{"formula": "NbV2Se4Te2", "sg": "P3m1", "case": "spins ferromagnetic", "xc": "r2SCAN+D3(BJ)", "calculated energy gap [eV]": 0.00}
{"formula": "BaMg2O8P2", "sg": "P-3", "case": "-2% equibiaxial strain in (0001)", "xc": "SevenNet-0 (machine-learned potential)", "energy relative to the unstrained structure [meV/atom]": 4.189, "mean biaxial stress (tension positive) [GPa]": -2.091}
{"formula": "Cl5Li2Tl", "sg": "I4mm", "xc": "DFT-PBEsol", "remark": "doubtful", "directionally averaged hole effective mass (harmonic mean) [m₀]": 1.271}
{"formula": "S2Se4Sn2Zr", "sg": "Cm", "xc": "r2SCAN+D3(BJ)", "remark": "doubtful", "directionally averaged hole effective mass (harmonic mean) [m₀]": 0.413}
{"formula": "NSnTi3", "sg": "Cmcm", "xc": "DFT-PBEsol", "lattice parameter a [angstrom]": 3.097, "b lattice parameter [angstrom]": 11.27, "lattice parameter c [angstrom]": 8.373, "theoretical density [g/cm³]": 6.278, "mean nearest-neighbour distance [angstrom]": 2.211}
{"formula": "SSe5SiSn2", "sg": "P3m1", "case": "at the lattice parameters of Sn2GeSSe5", "xc": "CAM-B3LYP", "calculated energy gap [eV]": 3.64}
{"formula": "Ge2HfTiV2", "sg": "Cmcm", "xc": "optPBE-vdW", "remark": "doubtful: it includes the strain energy of another functional's geometry", "formation energy per atom [eV per atom]": -0.55}
{"formula": "Cd4HgO5", "sg": "I4/m", "xc": "DFT (LDA)", "density of states N(E) averaged over approximately EF ± 0.2 eV [states/eV per atom]": 0.178}